## GeBiSbTe4, free-standing 2D crystal
DFT (r2SCAN) results
remark: doubtful
valence band maximum below the vacuum level: 5.3 eV